compound, space group, method, formation enthalpy [eV atom⁻¹]
orthorhombic Al2Te2Se, "Imm2, no. 44", r2SCAN+rVV10, -0.67
hexagonal Nb4GaGeC2, "P-6m2, no. 187", DFT-r2SCAN, -0.59